When a surface In atom (bonded to 3 O, and to O of the adsorbate; 1.5 Å below the adsorbate-free surface's top heavy atom) beside reacted H2O (split into OH (on Ga and In) and H (on O)) on pristine am-InGaZnO$_4$ surface (adsorbed at a surface density of 0.86 × 10¹⁴ per cm²) is calculated with PBEsol ΔSCF on r²SCAN+rVV10 geometries (remark: its lab check passed, but had no case like this; one small patch, and a learned potential made the glass; its calibration, in a metal, may not carry over; other products may be lower), the In 3d5/2 BE (vs. E$_{vac}$ of the adsorbate-free surface, one-point calibration to experiment) is 450.98 eV. We ran PBEsol ΔSCF on r²SCAN+rVV10 geometries on a surface In atom (bonded to 5 O; 0.9 Å below the surface's top heavy atom; one of 12 alike) of bare (111) surface of cubic bixbyite In$_2$O$_3$ (remark: its calibration, in a metal, may not carry over) and found that its In 3d5/2 binding energy (referenced to the vacuum level, calibrated to one measured line) is 449.50 eV.